DFT results

PBE predicts that HfZrGe2N4 (Pmm2) (remark: doubtful: it includes the strain energy of another functional's geometry) has an E_f of -0.44 eV/atom.
LDA gives anatase TiO2 (I41/amd) (started as anatase) an E_f of -3.40 eV/atom. Experiment gives it a formation enthalpy of -945 kJ/mol (anatase, 298 K).
SCAN gives Ta3VS10 (Amm2, no. 38) (remark: doubtful: it includes the strain energy of another functional's geometry) an E_f of -0.72 eV/atom.
LDA gives SrPbTi2O6 (Pmm2, no. 25) (remark: doubtful: it includes the strain energy of another functional's geometry) an E_f of -3.02 eV/atom.
PBEsol gives Li3Fe3PdO8 (R-3m, no. 166) an E_f of -1.34 eV/atom.
PBE gives Ca3VCAs2 (P-6m2, no. 187) an E_f of -0.30 eV/atom.
PBEsol gives InNaS (Pma2, no. 28) (remark: doubtful: it includes the strain energy of another functional's geometry) an E_f of -0.66 eV/atom.
PBE+D3(BJ) predicts that ordered GeS0.5Se1.5 (P3m1, no. 156) has an E_f of -0.19 eV/atom.
LDA gives CdZn4SSe4 (Imm2) (remark: doubtful: it includes the strain energy of another functional's geometry) an E_f of -0.64 eV/atom.
PBE predicts that Zr6Ni16SiAs6 (Fm-3m) has an E_f of -0.62 eV/atom.
PET-OMat-S+D3(BJ) (machine-learned potential) predicts that Ga2SeS (R3m) has an E_f of -0.63 eV/atom.
rev-vdW-DF2 predicts that AlBNAs (P3m1, no. 156) has an E_f of -0.33 eV/atom.
PBE gives Sr2HfSnO6 (P4/mmm, no. 123) (remark: doubtful: it includes the strain energy of another functional's geometry) an E_f of -2.73 eV/atom.
MACE-MPA-0 (machine-learned potential) predicts that Mg2HgZnO4 (P4/mmm, no. 123) has an E_f of -1.66 eV/atom.
PBE predicts that NaCuSnN2 (P-4m2) has an E_f of 0.48 eV/atom.
PBE gives Sc5Y2N7 (R-3m) an E_f of -1.82 eV/atom.